wurtzite GaN in P63mc, Sb on N's site, charge +1, spin 1/2, about C1 symmetry, nucleus: Ga with 3 N at 1.91 to 1.94 Å and 1 Sb at 2.42 Å, 2.42 Å from the atom with the most spin / DD-PBE0 on HSE06 geometries (remark: the isotropic part lacks core polarization) / ⁶⁹Ga isotropic hyperfine coupling -33.1 MHz / anisotropic part (A∥ − a<sub>iso</sub>)/2 of the ⁶⁹Ga hyperfine interaction 11.4 MHz